| compound | system | method | remark | result |
|---|---|---|---|---|
| hydroxylated (101) surface of α-cristobalite SiO2, 4.9 OH nm⁻², all single silanols | reaction O-SbCl2* + H → O-SbCl* + HCl (ligand's removal by a hydrogen atom; following O-H* + SbCl3 → O-SbCl2* + HCl; the grafted Sb is bonded to one O of the surface), 1.63 nm² slab cell | rev-vdW-DF2//r²SCAN+rVV10 | not checked against measurements | ΔE_ads before reaction (negative if bound) -0.10 eV; reaction energy after desorption of the gaseous product, relative to the separated reactants -0.75 eV; ΔE_rxn from the separated reactants to the separated products, at the most favourable site found -0.90 eV; reaction energy ΔE, separated reactants → adsorbed products (before desorption) -1.13 eV; energy needed to release the adsorbed product into the gas phase 0.38 eV |
| a-InGaZnO4 surface with an areal OH density of 6.9 × 10¹⁴ cm⁻² | reaction O-ZnCl* + H2O → O-Zn(OH)* + HCl (co-reactant's ligand exchange; following O-H* + ZnCl2 → O-ZnCl* + HCl; the grafted Zn is bonded to one O and one OH of the surface), periodic cell with a 1.16 nm² cross section | RPBE//r²SCAN+rVV10 | not checked against measurements; one patch of a glass that a learned potential made | pre-reaction adsorption energy (negative = energetically favorable) -0.45 eV; ΔE from infinitely separated reactants to infinitely separated products 1.48 eV; energy of the separated products relative to the separated reactants for the best site identified 0.76 eV |
| otherwise H-passivated Ge(001)-2×1 surface | reaction Sb(CH3)3(g) → Sb(CH3)2* + CH3* (dissociative adsorption) at the two atoms of one dimer (bare Ge and bare Ge), 2.56 nm² slab cell | HSE06-D3(BJ)//r²SCAN+rVV10 with a ωB97M-V cluster correction | not checked against measurements | ΔE_ads before reaction (negative if bound) -1.58 eV |
| LiF(100) | ligand transfer F* + SnCl4 → Cl* + SnFCl3, which hands Cl to a top Li atom (originally bonded to 5 F), lateral cell area of 1.18 nm² | HSE06-D3(BJ)//r²SCAN+rVV10 | not checked against measurements | adsorption energy of the reactant in the initial state, negative when bound -0.78 eV; ΔEr from isolated reactants to desorbed products 0.53 eV |
| bare CoSi2(111), ending in a Si-Co-Si trilayer | etch step CF4(g) → CF3 (on 1 Co) + F (on 1 Si) (CF4 breaking its C-F bond), 1.10 nm² cell | r²SCAN+rVV10 | not checked against measurements | adsorption energy of the reactant in the initial state, negative when bound -0.16 eV; energy of reaction, separated reactants to product -1.23 eV; E_product − E_reactants for the same dissociation (reactants separated, product the lowest in energy found and possibly bonded otherwise than written) -1.61 eV |
| OH-covered a-Ta2O5 with 4.7 OH nm⁻² | reaction O-Ti(NMe2)3* + H2O → O-Ti(NMe2)2(OH)* + HNMe2 (co-reactant's ligand exchange; following O-H* + Ti(NMe2)4 → O-Ti(NMe2)3* + HNMe2; the grafted Ti is bonded to two O and one OH of the surface), 1.27 nm² slab cell | ωB97M-V//r²SCAN+rVV10 | not checked against measurements; one patch of a glass that a learned potential made | ΔE_ads before reaction (negative if bound) -0.77 eV; ΔE_rxn from the separated reactants to the separated products, at the most favourable site found -1.30 eV |
| clean GaAs(110) surface | etch step *GaBr + Br2(g) → *GaBr-Br + Br (on 1 As), where Br is shared with Ga (Br2 splitting its Br-Br bond; once the site has reacted with 1 Br2), periodic slab with a lateral area of 1.35 nm² | HSE06-D3(BJ)//r²SCAN+rVV10 | not checked against measurements | energy of adsorption before reaction (negative = favourable) -0.84 eV; relative energy of the product (separated reactants = 0) -1.71 eV |
| F-covered amorphous HfO2 (6.7 F atoms/nm²) | etch step *HfF4 + HF(g) → *HfF4-F + H (on 1 O), where F is shared with Hf (HF splitting its H-F bond), Hf site, CN = 7, starting bonds (Å): O 1.96/2.03/2.03, F 2.16/2.18/2.25/2.43, cell 1.19 nm² | ωB97M-V//r²SCAN+rVV10 | not checked against measurements; one patch of a glass that a learned potential made; one site of one small amorphous model; the surface is metastable, as it has a lower form | adsorption energy of the reactant in the initial state, negative when bound -1.03 eV |
| GaSb(110) clean surface | reaction AsH2C(CH3)3(g) → AsHC(CH3)3* + H* (dissociative adsorption; AsHC(CH3)3 goes to the Ga atom and H to the Sb atom) at two bonded surface atoms (bare Ga and bare Sb), 1.58 nm² slab cell | ωB97M-V//r²SCAN+rVV10 | not checked against measurements | ΔE_ads before reaction (negative if bound) -1.04 eV; product energy referenced to the separated reactants -0.73 eV |
| fluorinated wurtzite ZnO(10-10) at an F density of 11.9 per square nanometre | etch step HBr(g) → Br (on 2 Zn) + H (on 1 O), with the surface's O-Zn formed, and F-Zn and O-Zn parted (HBr splitting its H-Br bond, starting over Zn and O), periodic slab with a lateral area of 1.34 nm² | r²SCAN+rVV10 | not checked against measurements; the surface is metastable, as it has a lower form | energy of adsorption before reaction (negative = favourable) -0.38 eV; relative energy of the product (separated reactants = 0) -1.29 eV |
| β-Si3N4(0001) with 6.0 NH2 and 6.0 NH per nm² | reaction N-H* + CoCp(CO)2 → N-Co(CO)2* + CpH (first ligand exchange), 1.50 nm² cell | r²SCAN+rVV10 | not checked against measurements | ΔE_ads before reaction (negative if bound) -0.57 eV; reaction energy after desorption of the gaseous product, relative to the separated reactants 1.75 eV; ΔE_rxn from the separated reactants to the separated products, at the most favourable site found 1.00 eV; reaction energy ΔE, separated reactants → adsorbed products (before desorption) 1.22 eV; energy needed to release the adsorbed product into the gas phase 0.53 eV |
| otherwise H-covered Si(001)-(2×1) with SB steps (nonrebonded) | reaction GeCl4(g) → GeCl3* + Cl* (dissociative adsorption) at two neighbouring atoms of a step's edge (bare Si and bare Si), 4.73 nm² slab cell | HSE06-D3(BJ)//r²SCAN+rVV10 | not checked against measurements | ΔE_ads before reaction (negative if bound) -0.58 eV; product energy referenced to the separated reactants -3.16 eV |
| InP(110) clean surface | reaction H2Se(g) → SeH* + H* (dissociative adsorption; SeH goes to the In atom and H to the P atom) at two bonded surface atoms (bare In and bare P), 1.47 nm² slab cell | rev-vdW-DF2//r²SCAN+rVV10 | not checked against measurements | ΔE_ads before reaction (negative if bound) -0.84 eV; product energy referenced to the separated reactants -1.25 eV |
| otherwise clean GaP(110) surface | reaction H2(g) + Cl* → H* + HCl(g) (exchange with a surface group; the molecule's H atom bonds to the surface group's Cl atom, and the rest of the molecule stays on the surface) at a surface Ga atom, an adjacent phosphorus terminated by hydrogen, lateral cell area 1.25 nm² | r²SCAN+rVV10 | not checked against measurements; includes a rearrangement of the surface; that state lies past the path's highest saddle | pre-reaction adsorption energy (negative = energetically favorable) -0.14 eV |
| fluorinated α-Al2O3(0001), with 15.3 F per nm² | ligand transfer F* + SnCl4 → Cl* + SnFCl3, which hands Cl to a top Al atom (originally bonded to 3 O and 3 F), 1.37 nm² cell | r²SCAN+rVV10 | not checked against measurements | adsorption energy of the reactant in the initial state, negative when bound -0.36 eV; overall reaction energy for the lowest-energy surface structure found, separated reactants to separated products 1.47 eV |
| bare W(110) surface | reaction NH3 → NH2* + H* (dissociative adsorption), 1.13 nm² slab cell | RPBE//r²SCAN+rVV10 | not checked against measurements | ΔE_ads before reaction (negative if bound) -0.75 eV; product energy referenced to the separated reactants -1.43 eV |
| a-AlOF | ligand transfer F* + Si(CH3)3(NMe2) → NMe2* + SiF(CH3)3, which hands NMe2 to a top Al atom (originally bonded to 4 F and 2 O), lateral cell area of 1.39 nm² | RPBE//r²SCAN+rVV10 | not checked against measurements; one site of one small amorphous model; the starting site has a lower form | adsorption energy of the reactant in the initial state, negative when bound 0.38 eV; ΔEr from isolated reactants to desorbed products 0.07 eV; reaction energy before product desorption, relative to the separated reactants -0.02 eV; energy of the desorbed gaseous product relative to its adsorbed state 0.09 eV |
| H-terminated diamond(100)-(2×1) with one H per dimer atom | etch step (*C)2(*CH)CH + H(g) → (*C)(*CH)CH2 + *C• (H• breaking the C-C back bond), lateral cell area of 1.01 nm² | rev-vdW-DF2//r²SCAN+rVV10 | not checked against measurements | adsorption energy of the reactant in the initial state, negative when bound -0.11 eV; energy of reaction, separated reactants to product 0.58 eV |
| GaN(10-10) passivated with one NH2 group per top-layer Ga and one H atom per top-layer N | reaction N-H* + Ti(NMe2)4 → N-Ti(NMe2)3* + HNMe2 (first ligand exchange), periodic cell with a 0.99 nm² cross section | rev-vdW-DF2//r²SCAN+rVV10 | not checked against measurements | pre-reaction adsorption energy (negative = energetically favorable) -0.65 eV; ΔE from infinitely separated reactants to infinitely separated products -0.33 eV; ΔE (separated reactants → adsorbed products, before desorption) -0.11 eV |
| hydroxylated β-Ga2O3(010), with 5.8 terminal OH and 5.8 bridging OH per nm² | reaction O-H* + AlMe3 → O-AlMe2* + CH4 (first ligand exchange), 1.37 nm² cell | RPBE//r²SCAN+rVV10 | not checked against measurements | ΔE_ads before reaction (negative if bound) -0.27 eV; reaction energy after desorption of the gaseous product, relative to the separated reactants -1.91 eV; ΔE_rxn from the separated reactants to the separated products, at the most favourable site found -2.14 eV; reaction energy ΔE, separated reactants → adsorbed products (before desorption) -1.72 eV; energy needed to release the adsorbed product into the gas phase -0.19 eV |
| bare hexagonal La2O3(0001) | ligand transfer O* + Hacac → O-H* + acac*, which hands acac to a top La atom (originally bonded to 6 O), 1.20 nm² cell | ωB97M-V//r²SCAN+rVV10 | not checked against measurements | adsorption energy of the reactant in the initial state, negative when bound -1.18 eV; energy of reaction, separated reactants to product -1.98 eV |
| GaF3(01-12) at its fivefold site | ligand transfer F* + BBr3 → Br* + BFBr2, which hands Br to a top Ga atom (originally bonded to 5 F), lateral cell area of 2.01 nm² | r²SCAN+rVV10 | not checked against measurements | adsorption energy of the reactant in the initial state, negative when bound -1.30 eV; ΔEr from isolated reactants to desorbed products -0.89 eV; reaction energy before product desorption, relative to the separated reactants -1.29 eV; energy of the desorbed gaseous product relative to its adsorbed state 0.40 eV |
| clean RuO2(110) | etch step NF3(g) → F (on 1 Ru) + NF2 (on 1 Ru) (NF3 breaking its N-F bond), lateral cell area of 1.18 nm² | r²SCAN+rVV10 | not checked against measurements; r2SCAN+rVV10's magnetism here may be an artefact | adsorption energy of the reactant in the initial state, negative when bound -0.82 eV; energy of reaction, separated reactants to product -2.82 eV |
| fluorinated anatase TiO2(101) carrying 10.3 F/nm² | ligand transfer F* + AlCl(CH3)2 → CH3* + AlFCl(CH3), which hands CH3 to a top Ti atom (originally bonded to 4 O and 2 F), lateral cell area of 1.16 nm² | rev-vdW-DF2//r²SCAN+rVV10 | not checked against measurements; its electronic state is in doubt; the path was followed in a higher electronic state | adsorption energy of the reactant in the initial state, negative when bound -0.69 eV |
| fluorinated bixbyite Y2O3(111), with 9.3 F per nm² | etch step *YF2 + HF(g) → *YF2-F + H (on 1 O) (HF splitting its H-F bond), site Y initially bonded to O at 2.20, 2.22, 2.28, 2.33 Å and F at 2.29, 2.38 Å, 1.94 nm² cell | HSE06-D3(BJ)//r²SCAN+rVV10 | not checked against measurements; the surface has many forms, and lower ones may exist | energy of adsorption before reaction (negative = favourable) -0.80 eV; relative energy of the product (separated reactants = 0) -1.53 eV |
| Cl-terminated Si0.5Ge0.5(100)-(2×1) with one Cl per dimer atom | etch step (*Si)2SiCl2 + HCl(g) → (*Si)SiCl3 + *SiH (HCl breaking the Si-Si back bond; once the site has reacted with 1 Cl2), scission of the 2.33 Å bond at the Si center initially coordinated by Cl (2.04 Å), Cl (2.06 Å), Si (2.33 Å) and Si (2.33 Å), 1.22 nm² cell | r²SCAN+rVV10 | not checked against measurements; includes the strain of a crowded layer; one random arrangement of the alloy | energy of adsorption before reaction (negative = favourable) -0.18 eV; relative energy of the product (separated reactants = 0) -0.81 eV; reaction energy E_rxn of product formation at the best site located, referenced to infinitely separated reactants -1.10 eV |
| MgCl2(10-14) | ligand transfer Cl* + BBr3 → Br* + BClBr2, which hands Br to a top Mg atom (originally bonded to 5 Cl), lateral cell area of 1.56 nm² | r²SCAN+rVV10 | not checked against measurements | adsorption energy of the reactant in the initial state, negative when bound -0.67 eV; ΔEr from isolated reactants to desorbed products -0.12 eV; reaction energy before product desorption, relative to the separated reactants -0.53 eV; energy of the desorbed gaseous product relative to its adsorbed state 0.40 eV |
| bare Ti(0001) surface | reaction WCl5 → WCl4* + Cl* (dissociative adsorption), 1.19 nm² slab cell | rev-vdW-DF2//r²SCAN+rVV10 | not checked against measurements; its electronic state is in doubt; may bind too weakly, as it quenches the slab's magnetism in r2SCAN+rVV10; r2SCAN+rVV10's magnetism here may be an artefact | ΔE_ads before reaction (negative if bound) -8.14 eV |